Computed values

HSE06 predicts that the (0001) surface of TiZn3 in P63/mmc (10.7 Å film) has a theoretical bandgap of 0.00 eV.
PBEsol gives Sr2ZnPAs in Cmc21 a lowest zone-center optical phonon frequency (negative if imaginary) of 76.37 1/cm.